MS1 run on ZrMoCN [P3] finished: density of states within about 0.4 eV of the Fermi level = 0.445 states/eV per atom
GGA-PBEsol run on scandium manganese sulfide (Sc₃MnS₆) [R3], point defect La_Sc (site 1 of 3), on 1 of 9 sublattice sites finished: density of states within about 0.4 eV of the Fermi level = 0.301 states/eV per atom, spin polarisation near the Fermi level = 60.31 %, net spin moment of the cell = 12 μB, largest spin moment on one atom = 3.872 μB
HSE06 run on Ir-Rh-Ni-Al compound IrRhNi₂Al₄ [P4/mmm] finished: density of states within about 0.4 eV of the Fermi level = 0.306 states/eV per atom
HSE06 run on PdAu2In [I-4m2], Zn substituting for In, 1 in 8 finished: density of states within about 0.4 eV of the Fermi level = 0.267 states/eV per atom
GGA-PBEsol run on Ti₄HfC₂N₃ [R3m], neutral point defect V_Ti (site 4 of 4), supercell of 40 atoms finished: density of states within about 0.4 eV of the Fermi level = 0.288 states/eV per atom
r2SCAN+SOC run on Th-Pb compound Th₅Pb₄ [P6₃/mcm] finished: density of states within about 0.4 eV of the Fermi level = 0.759 states/eV per atom
mBEEF run on Na-Au-In compound Na₃AuIn₂ [Fd3̄m], neutral point defect V_Au, supercell of 24 atoms finished: density of states within about 0.4 eV of the Fermi level = 0.348 states/eV per atom
GGA-PBEsol run on La-Sc-Sn compound La₃ScSn₁₂ [P4/mmm], neutral point defect V_Sn (site 3 of 5), supercell of 32 atoms finished: density of states within about 0.4 eV of the Fermi level = 0.561 states/eV per atom
HISS+SOC run on Fe2P-type Pt2Ge [P-62m], Mg substituting for Ge (site 1 of 2), 16.7% Mg finished: density of states within about 0.4 eV of the Fermi level = 0.279 states/eV per atom
HSE06 run on AgRhP₂O₈ [P1̄], neutral point defect Ag_P, supercell of 36 atoms finished: density of states within about 0.4 eV of the Fermi level = 0.010 states/eV per atom, net spin moment of the cell = 2 μB, largest spin moment on one atom = 0.767 μB
r2SCAN+D3(BJ)-ATM run on Mo₃TiS₄Se₄ [P3m1], point defect P_S (site 1 of 4), on 1 of 16 sublattice sites finished: density of states within about 0.4 eV of the Fermi level = 0.175 states/eV per atom
r²SCAN run on Y-Pt-Sn compound Y₃Pt₁₂Sn [P4/mmm], neutral point defect Snᵢ, supercell of 32 atoms finished: density of states within about 0.4 eV of the Fermi level = 0.388 states/eV per atom
GGA-PBEsol run on Rh-Al compound Rh₇Al [Fm3̄m], point defect Cu_Rh (next to 2 Al and 10 Rh), on 1 of 28 sublattice sites finished: density of states within about 0.4 eV of the Fermi level = 0.993 states/eV per atom
r²SCAN run on YAuBi2 [P4/mmm], neutral Au-on-Y antisite, 32-atom cell finished: density of states within about 0.4 eV of the Fermi level = 0.470 states/eV per atom
HSE06 run on Hf2Se3 [P-31c] finished: density of states within about 0.4 eV of the Fermi level = 0.303 states/eV per atom
HSE06 run on Ca-Ir-Ni compound CaIrNi [C2/m], neutral point defect V_Ir, supercell of 36 atoms finished: density of states within about 0.4 eV of the Fermi level = 0.452 states/eV per atom
HISS run on lanthanum copper silicide (LaCu₆Si₂) [P4/mmm] finished: density of states within about 0.4 eV of the Fermi level = 0.287 states/eV per atom
vdW-DF3-opt2 run on Sc-Rh-Pd-Ga compound Sc₃Rh₂PdGa₃ [P31m], neutral point defect Ga_Rh, supercell of 27 atoms finished: density of states within about 0.4 eV of the Fermi level = 0.616 states/eV per atom
rVV10 run on calcium magnesium nickel germanide (CaMgNiGe₂) [I4̄m2], point defect Zr_Ca, on 1 of 5 sublattice sites finished: density of states within about 0.4 eV of the Fermi level = 0.356 states/eV per atom
HSE03 run on Pd-Al compound Pd₂Al [Pnma] finished: density of states within about 0.4 eV of the Fermi level = 0.313 states/eV per atom
GGA-PBEsol run on iron aluminum silicide (Fe₆AlSi₅) [Immm] finished: density of states within about 0.4 eV of the Fermi level = 0.376 states/eV per atom
r2SCAN+rVV10 run on Mo₃TaSe₆Te₂ [P3m1], point defect Sc_Mo (site 2 of 3), on 1 of 9 sublattice sites finished: density of states within about 0.4 eV of the Fermi level = 0.317 states/eV per atom, spin polarisation near the Fermi level = -0.70 %, largest spin moment on one atom = 0.355 μB
GGA-PBEsol run on barium indium antimonide (BaIn₂Sb) [P4mm], neutral point defect In_Ba, supercell of 32 atoms finished: density of states within about 0.4 eV of the Fermi level = 0.282 states/eV per atom
r²SCAN run on magnesium nickel antimonide (MgNi₂Sb) [Fm3̄m] finished: density of states within about 0.4 eV of the Fermi level = 0.426 states/eV per atom